First-principles data

NbTi3O8 (C2/m) by TASK → density of electronic states g(E) within roughly 0.4 eV on either side of the Fermi level 0.498 states/eV per atom
Sr<sub>2</sub>Ni<sub>4</sub>GeSi (P-3m1, no. 164), neutral Ni vacancy (next to 3 Ge and 3 Ni), 32-atom simulation cell by HSE06 → density of electronic states g(E) within roughly 0.4 eV on either side of the Fermi level 0.414 states/eV per atom
V<sub>6</sub>Al<sub>2</sub>C (vanadium aluminum carbide) (Immm, no. 71) by r2SCAN → density of electronic states g(E) within roughly 0.4 eV on either side of the Fermi level 0.672 states/eV per atom
Ti-V-Fe compound Ti<sub>2</sub>V<sub>3</sub>Fe (R-3m, no. 166) by SG4 → density of electronic states g(E) within roughly 0.4 eV on either side of the Fermi level 1.114 states/eV per atom
FeRh4ZnSnPb (I-4m2) by vdW-DF-cx → density of electronic states g(E) within roughly 0.4 eV on either side of the Fermi level 0.678 states/eV per atom, electron spin polarization in an energy window around E<sub>F</sub> -55.52 %, maximum site-projected spin moment 3.073 Bohr magnetons
RuB (ruthenium boride) (P-6m2, no. 187), vanadium atom occupying a Ru lattice site, sublattice concentration 1/18 by r²SCAN+SOC → density of electronic states g(E) within roughly 0.4 eV on either side of the Fermi level 0.344 states/eV per atom
Zr-Ni-In compound ZrNi<sub>2</sub>In<sub>5</sub> (C2/m, no. 12), Co atom occupying a Ni lattice site, sublattice concentration 1/8 by r2SCAN → density of electronic states g(E) within roughly 0.4 eV on either side of the Fermi level 0.407 states/eV per atom
Ca<sub>2</sub>Pt<sub>3</sub>AlGe<sub>4</sub> (calcium platinum aluminum germanide) (P-4m2, no. 115) by r²SCAN+SOC → density of electronic states g(E) within roughly 0.4 eV on either side of the Fermi level 0.385 states/eV per atom
La<sub>4</sub>PtSeS<sub>2</sub> (P2/m, no. 10), I atom occupying a Se lattice site, sublattice concentration 1/4 by HSE06 → density of electronic states g(E) within roughly 0.4 eV on either side of the Fermi level 0.487 states/eV per atom
Pd-In compound Pd<sub>3</sub>In (Pm-3m, no. 221) by HISS → density of electronic states g(E) within roughly 0.4 eV on either side of the Fermi level 0.410 states/eV per atom
Au-Ag-Zn compound AuAg<sub>14</sub>Zn (Amm2, no. 38), neutral Ag vacancy (site 3 of 7), 32-atom simulation cell by HSE06 → density of electronic states g(E) within roughly 0.4 eV on either side of the Fermi level 0.206 states/eV per atom
Ta<sub>2</sub>WMoN<sub>4</sub> (tantalum tungsten molybdenum nitride) (P3m1, no. 156) by GAM → density of electronic states g(E) within roughly 0.4 eV on either side of the Fermi level 0.310 states/eV per atom
Mg-Pd-Bi compound Mg<sub>4</sub>PdBi (C2/c, no. 15), neutral Mg vacancy (4-fold site), 24-atom simulation cell by HSE06 → density of electronic states g(E) within roughly 0.4 eV on either side of the Fermi level 0.291 states/eV per atom
MnFe3Si8 (P4/mmm) by LDA+SOC → density of electronic states g(E) within roughly 0.4 eV on either side of the Fermi level 0.480 states/eV per atom, maximum site-projected spin moment 0.141 Bohr magnetons, highest atom-resolved orbital moment m<sub>L</sub> in absolute value 0.000 Bohr magnetons
Y<sub>2</sub>IrAuC (yttrium iridium gold carbide) (P4/mmm, no. 123), Ni atom occupying an Au lattice site, 25% Ni doping by optB86b-vdW → density of electronic states g(E) within roughly 0.4 eV on either side of the Fermi level 0.413 states/eV per atom
Sc-Pt-Pd-In compound ScPtPdIn (F-43m, no. 216) by optB88-vdW → density of electronic states g(E) within roughly 0.4 eV on either side of the Fermi level 0.503 states/eV per atom
MgCu2O4 (Imma) by PBEsol → density of electronic states g(E) within roughly 0.4 eV on either side of the Fermi level 0.749 states/eV per atom, electron spin polarization in an energy window around E<sub>F</sub> -3.46 %, maximum site-projected spin moment 0.076 Bohr magnetons
Sc<sub>3</sub>RuGa<sub>3</sub>Ge<sub>2</sub> (scandium ruthenium gallium germanide) (P31m, no. 157) by OFR2 → density of electronic states g(E) within roughly 0.4 eV on either side of the Fermi level 0.291 states/eV per atom
PdCu<sub>4</sub>Sb (palladium copper antimonide) (F-43m, no. 216) by HSE06 → density of electronic states g(E) within roughly 0.4 eV on either side of the Fermi level 0.339 states/eV per atom
Ti<sub>4</sub>C<sub>3</sub>Sb (P6<sub>3</sub>/mmc, no. 194) by LAK → density of electronic states g(E) within roughly 0.4 eV on either side of the Fermi level 0.385 states/eV per atom
Ca3Ir2Ga (R-3c) by r2SCAN → density of electronic states g(E) within roughly 0.4 eV on either side of the Fermi level 0.487 states/eV per atom
CrB-type NbB, Pt atom occupying a Nb lattice site, sublattice concentration 1/14 by HSE06 → density of electronic states g(E) within roughly 0.4 eV on either side of the Fermi level 0.243 states/eV per atom
Fe<sub>5</sub>Co<sub>3</sub>B<sub>8</sub> (iron cobalt boride) (Pm, no. 6), neutral Fe vacancy (site 3 of 5), 32-atom simulation cell by HSEsol → density of electronic states g(E) within roughly 0.4 eV on either side of the Fermi level 0.249 states/eV per atom, electron spin polarization in an energy window around E<sub>F</sub> -17.37 %, total magnetization of the cell 25.46 Bohr magnetons, maximum site-projected spin moment 2.730 Bohr magnetons
TaMo2ReSe8 (#25), Sb_Mo defect (site 2 of 2), 1 in 4 by rVV10 → density of electronic states g(E) within roughly 0.4 eV on either side of the Fermi level 0.410 states/eV per atom, total magnetization of the cell 0.000 Bohr magnetons, maximum site-projected spin moment 0.000 Bohr magnetons
Cu3SbTe3S (Cm) by HSE06 → density of electronic states g(E) within roughly 0.4 eV on either side of the Fermi level 0.167 states/eV per atom
W-Mn-Pd compound WMnPd<sub>14</sub> (P4/mmm, no. 123), neutral Pd vacancy (site 4 of 5), 32-atom simulation cell by HISS (remark: doubtful: the cells may be in different spin or electronic states, so their differences needn't come from the stated change) → density of electronic states g(E) within roughly 0.4 eV on either side of the Fermi level 0.451 states/eV per atom, electron spin polarization in an energy window around E<sub>F</sub> -19.89 %, total magnetization of the cell 10.16 Bohr magnetons
β′-Mg<sub>9</sub>Si<sub>5</sub> by HSE12 → density of electronic states g(E) within roughly 0.4 eV on either side of the Fermi level 0.028 states/eV per atom
B20 PtAl (P2<sub>1</sub>3, no. 198), Si atom occupying a Pt lattice site, 12.5% Si doping by r2SCAN → density of electronic states g(E) within roughly 0.4 eV on either side of the Fermi level 0.249 states/eV per atom
Sc-Ni-Cu compound Sc<sub>2</sub>Ni<sub>5</sub>Cu<sub>5</sub> (Pmmm, no. 47), neutral Ni vacancy (next to 5 Cu and 3 Ni), 24-atom simulation cell by r2SCAN → density of electronic states g(E) within roughly 0.4 eV on either side of the Fermi level 0.677 states/eV per atom
diamond cubic Sn, substitutional Br, sublattice concentration 1/32 by r2SCAN → density of electronic states g(E) within roughly 0.4 eV on either side of the Fermi level 0.143 states/eV per atom
Ru3CoNiAl5 (P4mm), neutral Ru vacancy (next to 8 Al, 1 Co and 5 Ru), 40-atom cell by vdW-DF-cx → density of electronic states g(E) within roughly 0.4 eV on either side of the Fermi level 0.545 states/eV per atom
PtTe (platinum telluride) (R-3m, no. 166) by LDA → density of electronic states g(E) within roughly 0.4 eV on either side of the Fermi level 0.458 states/eV per atom